When the ligand transfer O* + CF4 → O-CF3* + F*, which hands F to a top Mg atom (originally bonded to 5 O) on MgO (100) surface, no adsorbates (1.41 nm² cell) is calculated with transition-state theory on ωB97M-V//r2SCAN+rVV10 (remark: not checked against measurements), the log10 of the rate of crossing the barrier in s⁻¹ (from the gas at 1 Torr, per free site, 150 °C) is -25.8, the log10 of the rate of crossing the barrier in s⁻¹ (from the gas at 1 Torr, per free site, 250 °C) is -20.5, the log10 of the rate of crossing the barrier in s⁻¹ (from the gas at 1 Torr, per free site, 350 °C) is -16.9, the log10 of the rate constant of crossing the barrier in s⁻¹ (from the adsorbed state, 150 °C) is -18.3, the log10 of the rate constant of crossing the barrier in s⁻¹ (from the adsorbed state, 250 °C) is -12.6 and the log10 of the rate constant of crossing the barrier in s⁻¹ (from the adsorbed state, 350 °C) is -8.7. We ran ωB97M-V/SMD//B3LYP-D4 on the reaction of H$_2$SO$_4$ with Zr(OH)$_3$–OZr(OH)$_3$ (model compound for ZrO$_2$) that cleaves the Zr–O linkage in aqueous solution (3 further explicit waters, etchant at 1 mol/L, its parts already together, a path on which the metal first binds the new group) (remark: this method missed its lab check; in ωB97M-V/SMD it lies below a neighboring minimum, so is no barrier from that side; includes the metal's uptake of water; the metal may hold too few waters; forms with a further bridge, which can be much lower, were left out) and found that its Gibbs energy of the third transition state relative to the separated reactants (H transfer, 25 °C) is -128.7 kJ/mol. When CH$_3$CH$_2$I(a) → CH$_2$CH$_2$I(a) + H(a) on the Rh(111) surface with a preadsorbed iodine density of 5.0 atoms/nm² (1.01 nm² cell) is calculated with harmonic transition-state theory on RPBE//rev-vdW-DF2 (remark: an adsorbed state may be short-lived), the log10 of the backward rate constant in s⁻¹ (300 °C, per site at unit coverages) is 9.3. When RuSi [Pm-3m] (in tension along [210], other stresses relaxed) is calculated with r2SCAN meta-GGA (remark: past the first instability in r2SCAN), the transverse strain (along [001], at 7.5% tensile strain) is -0.7 %, the transverse strain (along [001], at 10% tensile strain) is -0.9 %, the transverse strain (along [001], at 12.5% tensile strain) is -1.2 %, the transverse strain (along [001], at 15% tensile strain) is -1.5 %, the transverse strain (along [001], at 17.5% tensile strain) is -1.9 % and the transverse strain (along [001], at 20% tensile strain) is -2.1 %. We ran harmonic transition-state theory on rev-vdW-DF2 on the elementary step SiHCl$_3$* → SiCl$_3$* + H* on the Si termination of Mo$_3$Si(110) at 16.3 nm⁻² O precoverage (1.35 nm² cell) (remark: this method missed its lab check on clean surfaces' barriers; the surface itself rearranges; the layer rearranges into a lower form than its reference; counts from the reactant's rearranged layer; the top may be too high, as its layer is in a higher form than the reactant's; the search may have missed a lower arrangement of the layer; may include a further rebuilding of the surface; only an estimate, as no saddle converged; may be too fast, as any rise to the separated fragments isn't counted) and found that its log10 of the forward rate constant in s⁻¹ (200 °C) is -0.2, its log10 of the forward rate constant in s⁻¹ (300 °C) is 2.0 and its log10 of the forward rate constant in s⁻¹ (400 °C) is 3.6. We ran r2SCAN meta-GGA on an Al atom occupying a Ga lattice site paired with a Sc atom occupying a Ga lattice site in wurtzite gallium nitride (charge 0) (remark: such values missed their lab check, which had only other elements) and found that its initial-state Ga 2p binding-energy shift from the perfect crystal (mean over 2 atoms 2.8 Å from the defect's centre) is 0.02 eV, its initial-state Ga 2p binding-energy shift from the perfect crystal (one atom 3.9 Å from the defect's centre) is 0.09 eV, its initial-state Ga 2p binding-energy shift from the perfect crystal (mean over 2 atoms 4.2 Å from the defect's centre) is 0.02 eV and its initial-state Ga 2p binding-energy shift from the perfect crystal (mean over 2 atoms 4.5 Å from the defect's centre) is 0.01 eV. We ran PBE0-D3(BJ)//ωB97X-D3(BJ) on the gas-phase dissociative ionization e⁻ + MgCp(NHtBu) → MgCp⁺ + NHtBu + 2 e⁻ (remark: not checked against measurements) and found that its thermochemical threshold energy at 0 K is 9.73 eV. We ran optB88-vdW//rev-vdW-DF2 on Al(N(CH$_3$)$_2$)2F on Al/Ru-terminated RuAl(110) (remark: the same calculation in rev-vdW-DF2 missed its lab check) and found that its adsorption energy (negative if bound) is -2.90 eV and its formation energy (against Al(s), CH4(g), NH3(g), HF(g) and H2(g)) is -1.27 eV. We ran HSE06 hybrid DFT on C interstitial near the interface of SiO$_2$ on the (0001) and (000-1) faces of 4H-SiC, model 3 (5.0 Å into the amorphous SiO2 from interface 2, the C face, (000-1), of 4H-SiC against SiO2, bonded to 1 O + 1 Si at charge +2, bonded to 1 O + 2 Si at charge -2) (remark: one site in one model; one charge is only metastable; includes a wider rearrangement of the stack; the defect moves or rebonds away from this site; this method missed its lab check; includes rebonding) and found that its vertical level above valence band of 4H-SiC (charge -2 to -1) is 2.80 eV, its relaxation energy after the vertical transition (charge -2 to -1) is 1.73 eV and its mass-weighted displacement ΔQ between the charge states (-1/-2) is 7.7 amu^½ Å. When a surface F atom (bonded to Si, and to Zr of the adsorbate; 0.3 Å above the adsorbate-free surface's top heavy atom) beside intact adsorbed ZrCp(NMe2)3 on F-covered Si(100)-p(2×1) with all dimers doubly occupied (one F per dimer Si) (coverage 0.85 per nm²) is calculated with PBEsol ΔSCF on r2SCAN+rVV10 geometries (remark: its lab check passed, but had no case like this; at best metastable, as a reacted form is lower), the core-level F 1s binding energy (from the vacuum level of the adsorbate-free surface, calibrated to one measured line) is 690.78 eV. We ran RPBE on r2SCAN geometries on an Os atom occupying a N lattice site in ditantalum nitride [P$\bar{3}$1m] (the lowest of the inequivalent sites) (remark: not checked against measurements) and found that its solution energy (against bulk Os and N2) is 7.15 eV. We ran binary-encounter-Bethe (BEB) theory on Hartree-Fock orbitals with an ωB97M-V threshold on gaseous V(NCO)4 (name: tetrakis(isocyanato)vanadium) (remark: not checked against measurements; its ionization threshold is unsure) and found that its peak total electron-impact ionization cross section is 17.8 Å² and its electron energy at the peak of the ionization cross section is 98 eV. We ran PBEsol on rescaled r2SCAN geometries on a free-standing 1.12 nm thick (101) film of copper dialuminide [I4/mcm] (18 atomic layers, both faces Al-terminated and cut 0.34 Å above the next Cu layer, with 4.3 N atoms/nm² adsorbed in an ordered layer on the top face, 300 K, current along [1-1-1]) (remark: not checked against measurements; partly reconstructed from the ideal cut) and found that its ballistic conductance per width is 6.34 G₀/nm, its ballistic conductance per cross-sectional area is 0.436 ×10¹⁵ S/m², its ratio to the bulk's ballistic conductance per area is 0.444 and its ratio to the bulk's conductivity (at the same constant relaxation time) is 0.258. We ran HSE06 hybrid DFT on an Y atom occupying a Ti lattice site in rutile (titanium dioxide) (net spin 1 μB at charge 0 and 0 μB at charge -1) (remark: depends on the cell's size; the host also self-traps holes; from an extrapolated curve; such barriers missed their lab check, and real ones can be far lower) and found that its classical capture barrier from the configuration-coordinate curves (hole capture at charge -1) is 0.19 eV and its Marcus capture barrier (hole capture at charge -1) is 0.19 eV. We ran rev-vdW-DF2 on CoH(PF$_3$)$_4$* dissociation to CoH(PF$_3$)$_3$* + PF$_3$* on Si-precovered CoSi(100) (Co/Si termination, 14.1 Si adatoms nm⁻²) (1.56 nm² cell) (remark: this method missed its lab check on clean surfaces' barriers; the clean surface's value is doubtful) and found that its energy of the transition state less that on the clean surface, both relative to the gas is 0.87 eV. When an additional H atom in a-TaC (in one cell, at the highest saddle of the easiest endless path, with nearby atoms C 1.44, Ta 1.86, Ta 1.88 Å away, without zero-point energy) is calculated with PBEsol on rescaled r2SCAN geometries (remark: not checked against measurements; for H in metallic glasses such barriers are mostly above the measured ones; a learned potential made the glass), the activation energy of permeation (per atom, from H2 gas) is 1.05 eV.